Calculated properties

[PBE] SnTaSr2O6 (space group P4/mmm), under 4.5 GPa (remark: doubtful): shortest O–neighbor distance in the first coordination shell = 1.958 angstrom, longest O–X distance (X = first-shell neighbor) = 2.155 angstrom
[PBEsol] orthorhombic BaH2, -1.2% strain applied along the [100] axis: minimum optical phonon frequency ω_min at the Γ point (imaginary modes negative) = 62.30 cm-1, ε∞ (isotropic average) = 4.635, zero-frequency electronic refractive index (directional average) = 2.153
[PET-MAD-S 1.6 (machine-learned potential)] ordered Zr0.5Ti0.5Ge (space group Amm2), -1% (001) biaxial strain: strain-induced change in total energy = 2.786 meV per atom, mean in-plane normal stress in the tension-positive convention = -2.576 GPa
[r2SCAN] zinc-blende GaN (space group F-43m): calculated bandgap energy = 2.16 eV; vs expt.: band gap 3.3 eV (cubic)
[MACE-MPA-0 (machine-learned potential)] chalcopyrite TlCuSe2, under biaxial strain of +1.5% in the (001) plane, other dimensions fixed: strain-induced change in total energy = 3.348 meV per atom, mean in-plane normal stress in the tension-positive convention = 1.301 GPa
[PBE] In2LuYO6 (space group I-42m): calculated smallest direct gap = 1.849 eV
[PBE] ZrMo3Fe3Ge6 (space group Cmm2) (remark: not the ground state): a-axis lattice constant = 5.205 angstrom, lattice parameter b = 9.209 angstrom, lattice parameter c = 8.412 angstrom, mass per unit volume = 8.091 g cm⁻³, ⟨dNN⟩ = 2.607 angstrom, shortest Ge–neighbor distance in the first coordination shell = 2.550 angstrom
[PBEsol] VBaSe3 (space group P63/mmc), ferromagnetic (0001) planes stacked antiferromagnetically (remark: doubtful: it includes the strain energy of another functional's geometry): energy difference E − EFM (reference initialized as FM) = 25.86 meV per V atom
[PBEsol] WS2 (space group P63/mmc), +1.5% (0001) biaxial strain: calculated bandgap energy = 0.82 eV; vs expt.: WS2 (P63/mmc): band gap 1.3 eV (single crystal, p-type)
[AM05] wurtzite CuI, under uniaxial strain of +3% in the [0001] direction, other dimensions fixed (remark: doubtful): uniaxial stress (+ tensile, − compressive) = 2.260 GPa
[PBE+D3(BJ)] Tl2Ga2SSe3 (space group P3m1), at 1.5 GPa: volume change = -4.373 %
[PBEsol] Ir3LaGe2 (space group P6/mmm): formation enthalpy = -0.66 eV/atom
[r2SCAN] Mo3W2Nb (space group Cmm2), -1.5% (010) biaxial strain: longest Mo–X distance (X = first-shell neighbor) = 3.219 angstrom, (010) out-of-plane strain = 1.261 %
[r2SCAN] AlInGa2S6 (space group R3): calculated smallest direct gap = 1.875 eV
[PBEsol] SnK4O4 (space group P-1), -0.5% (001) biaxial strain: electron effective mass = 0.45 mₑ
[PBE] Pb2TiHfO6 (space group Pmm2): formation enthalpy = -2.40 eV/atom
[optB88-vdW] Co2PdPtSi4 (space group Pm): calculated bandgap energy = 0.00 eV
[PBEsol] CdSeO3 (space group Pnma): longest Se–X distance (X = first-shell neighbor) = 1.741 angstrom
[EAM (force field)] beta-AlNi, -1.5% (111) biaxial strain: strain-induced change in total energy = 6.018 meV per atom, mean in-plane normal stress in the tension-positive convention = -5.809 GPa
[r²SCAN0] In2AlGaO6 (space group R3), +2.4% biaxial strain in the (0001) plane: calculated bandgap energy = 4.59 eV
[GFN1-xTB (tight binding)] Ge3Si11 (space group Imm2), -1.5% strain applied along the [100] axis (remark: doubtful: the gap is so narrow that the bands may be inverted): electron effective mass = 0.49 mₑ
[r²SCAN+rVV10] B2NP (space group P-6m2): formation enthalpy = 0.07 eV/atom
[PBEsol] TiCuN2 (space group P63/mmc), at the lattice parameters of CuMoN2 (remark: doubtful): DOS within ~0.2 eV of EF = 0.729 states/eV per atom
[PBEsol] ZnTe (remark: doubtful): static relative permittivity = 11.5; vs expt.: static permittivity 10.4 (zincblende)